* Pd7Al3(110) surface (C2/m, #12), slab thickness = 11.6 Å: HSE06 calculated band gap 0.00 eV